DFT results

Compound & Space group & Method & Result \\
\hline
Cs$_2$KGa$_3$F$_{12}$ & R$\bar{3}$m, No. 166 & DFT (r2SCAN) & occupation n_4p per Ga atom 0.6; centre of gravity of the occupied Ga 4p states with respect to the top of the valence band -3.02 eV; occupation n_2p per F atom 5.7; centre of gravity of the occupied F 2p states with respect to the top of the valence band -1.31 eV \\
YScZr$_2$As$_4$ & P2/m, No. 10 & DFT (r2SCAN) & occupation n_4d per Y atom 2.2; occupation n_3d per Sc atom 1.8; scandium 3d band centre (filled states only, Fermi level at zero) -2.95 eV; occupation n_4d per Zr atom 2.9; zirconium 4d band centre (filled states only, Fermi level at zero) -3.24 eV; occupation n_4s per As atom 1.5 \\
AgCoIO$_6$ & C2, No. 5 & DFT (r2SCAN) & occupation n_4d per Ag atom 9.5; centre of gravity of the occupied Ag 4d states with respect to the top of the valence band -2.54 eV; occupation n_3d per Co atom 7.1; centre of gravity of the occupied Co 3d states with respect to the top of the valence band -1.92 eV; occupation n_5p per I atom 1.5; centre of gravity of the occupied I 5p states with respect to the top of the valence band -7.21 eV \\
Sc6Co2Ag & Immm & DFT (r2SCAN) & occupation n_3d per Sc atom 1.9; scandium 3d band centre (filled states only, Fermi level at zero) -1.36 eV; occupation n_3d per Co atom 8.0; cobalt 3d band centre (filled states only, Fermi level at zero) -1.81 eV; occupation n_4d per Ag atom 9.7; silver 4d band centre (filled states only, Fermi level at zero) -5.30 eV \\
Mn$_7$(HPO$_4$)$_4$(PO$_4$)$_2$ & P$\bar{1}$, No. 2 & r2SCAN+U & occupation n_2p per O atom 5.1; centre of gravity of the occupied O 2p states with respect to the top of the valence band -4.54 eV \\
Mg$_5$In$_2$Sn$_2$ & C2/m, No. 12 & DFT (r2SCAN) & occupation n_5s per In atom 1.5; indium 5s band centre (filled states only, Fermi level at zero) -5.37 eV; occupation n_5p per In atom 2.7; indium 5p band centre (filled states only, Fermi level at zero) -3.04 eV; occupation n_5s per Sn atom 1.7; tin 5s band centre (filled states only, Fermi level at zero) -7.46 eV \\
ErNi2P2 & I4/mmm & DFT (r2SCAN) & occupation n_5d per Er atom 2.4; occupation n_3d per Ni atom 8.9; nickel 3d band centre (filled states only, Fermi level at zero) -2.60 eV; occupation n_3p per P atom 3.7; phosphorus 3p band centre (filled states only, Fermi level at zero) -5.49 eV \\
LiSrLa$_3$MnO$_8$ & Amm2, No. 38 & r2SCAN+U & occupation n_5d per La atom 1.2; centre of gravity of the occupied La 5d states with respect to the top of the valence band -2.30 eV; occupation n_4f per La atom 0.2; centre of gravity of the occupied La 4f states with respect to the top of the valence band -1.47 eV; occupation n_3d per Mn atom 4.8; centre of gravity of the occupied Mn 3d states with respect to the top of the valence band -3.73 eV \\
La3AlVSe7 & P63 & r2SCAN+rVV10 & occupation n_5d per La atom 1.8; occupation n_4f per La atom 0.2; centre of gravity of the occupied La 4f states with respect to the top of the valence band -2.07 eV; occupation n_3p per Al atom 1.6; occupation n_3d per V atom 3.8; centre of gravity of the occupied V 3d states with respect to the top of the valence band -1.10 eV \\
GaAl$_3$ & Pmmm, No. 47 & DFT (r2SCAN) & occupation n_4s per Ga atom 1.1; gallium 4s band centre (filled states only, Fermi level at zero) -5.80 eV; occupation n_4p per Ga atom 2.1; gallium 4p band centre (filled states only, Fermi level at zero) -4.50 eV; occupation n_3p per Al atom 2.0; aluminum 3p band centre (filled states only, Fermi level at zero) -4.67 eV \\
CoSO$_4$ & Cmcm, No. 63 & r2SCAN+U & occupation n_3d per Co atom 7.2; centre of gravity of the occupied Co 3d states with respect to the top of the valence band -2.37 eV; occupation n_3p per S atom 1.2; centre of gravity of the occupied S 3p states with respect to the top of the valence band -6.90 eV; occupation n_2p per O atom 4.9; centre of gravity of the occupied O 2p states with respect to the top of the valence band -3.70 eV \\
LiNdGeO$_4$ & Pbcn, No. 60 & DFT (r2SCAN) & occupation n_2p per O atom 5.0; centre of gravity of the occupied O 2p states with respect to the top of the valence band -1.91 eV \\
LaNiCuGa$_2$ & P4/nmm, No. 129 & DFT (r2SCAN) & occupation n_3d per Cu atom 9.7; copper 3d band centre (filled states only, Fermi level at zero) -3.17 eV; occupation n_4s per Ga atom 1.2; gallium 4s band centre (filled states only, Fermi level at zero) -6.40 eV; occupation n_4p per Ga atom 2.4; gallium 4p band centre (filled states only, Fermi level at zero) -2.56 eV \\
Pd$_7$Pt$_5$ & Cm, No. 8 & DFT (r2SCAN) & occupation n_4d per Pd atom 9.2; palladium 4d band centre (filled states only, Fermi level at zero) -2.73 eV; occupation n_5d per Pt atom 8.9; platinum 5d band centre (filled states only, Fermi level at zero) -3.18 eV \\
C15H15I2NO4S2 & P-1 & r2SCAN+rVV10 & occupation n_2p per C atom 2.6; centre of gravity of the occupied C 2p states with respect to the top of the valence band -5.89 eV; occupation n_1s per H atom 0.7; centre of gravity of the occupied H 1s states with respect to the top of the valence band -5.95 eV; occupation n_2p per O atom 4.2; centre of gravity of the occupied O 2p states with respect to the top of the valence band -5.33 eV \\
CsY(SeO3)2 & Pa-3 & DFT (r2SCAN) & occupation n_2p per O atom 4.9; centre of gravity of the occupied O 2p states with respect to the top of the valence band -2.66 eV \\
MnCoIrSn & F$\bar{4}$3m, No. 216 & DFT (r2SCAN) & occupation n_5s per Sn atom 1.4; tin 5s band centre (filled states only, Fermi level at zero) -8.92 eV; occupation n_5p per Sn atom 3.1; tin 5p band centre (filled states only, Fermi level at zero) -4.44 eV \\
Sr$_2$Pd$_5$Cu$_2$Bi & P4/mbm, No. 127 & DFT (r2SCAN) & occupation n_4d per Pd atom 9.5; palladium 4d band centre (filled states only, Fermi level at zero) -2.66 eV; occupation n_3d per Cu atom 9.8; copper 3d band centre (filled states only, Fermi level at zero) -2.63 eV; occupation n_6s per Bi atom 1.8; bismuth 6s band centre (filled states only, Fermi level at zero) -11.10 eV \\
Ca$_4$InSn$_3$ & Pmm2, No. 25 & DFT (r2SCAN) & occupation n_5s per In atom 1.5; indium 5s band centre (filled states only, Fermi level at zero) -5.36 eV; occupation n_5p per In atom 2.9; indium 5p band centre (filled states only, Fermi level at zero) -1.73 eV; occupation n_5s per Sn atom 1.6; tin 5s band centre (filled states only, Fermi level at zero) -7.41 eV \\
C$_{26}$H$_{32}$N$_2$O$_2$ & P1, No. 1 & r2SCAN+rVV10 & occupation n_2p per N atom 3.6; centre of gravity of the occupied N 2p states with respect to the top of the valence band -3.80 eV \\
C$_3$H$_7$O$_2$N & P$\bar{1}$, No. 2 & r2SCAN+rVV10 & occupation n_2p per N atom 4.2; centre of gravity of the occupied N 2p states with respect to the top of the valence band -4.31 eV \\
Ag3ZnCr8Se16 & R3m & DFT (r2SCAN) & occupation n_4p per Se atom 4.6; selenium 4p band centre (filled states only, Fermi level at zero) -2.82 eV \\
FrCuCl$_6$ & P$\bar{1}$, No. 2 & r2SCAN+rVV10 & occupation n_3d per Cu atom 9.2; centre of gravity of the occupied Cu 3d states with respect to the top of the valence band -3.06 eV; occupation n_3p per Cl atom 5.3; centre of gravity of the occupied Cl 3p states with respect to the top of the valence band -2.02 eV \\
Ag$_5$In & Cmmm, No. 65 & DFT (r2SCAN) & occupation n_4d per Ag atom 9.8; silver 4d band centre (filled states only, Fermi level at zero) -4.95 eV; occupation n_5s per In atom 1.4; indium 5s band centre (filled states only, Fermi level at zero) -5.85 eV; occupation n_5p per In atom 2.6; indium 5p band centre (filled states only, Fermi level at zero) -3.37 eV \\